Calculated properties

crystal	symmetry	method	result
La<sub>2</sub>I<sub>3</sub>Cl<sub>3</sub>	Cm	r2SCAN+rVV10	ΔH<sub>f</sub> -2.28 eV per atom
Cu<sub>2</sub>HgIn<sub>2</sub>S<sub>5</sub>	C222<sub>1</sub>	derived from HSE06, and from the study of doping limits (r2SCAN+rVV10, against HSE06's band edges)	energy difference between the n-type and p-type doping limits 0.38 eV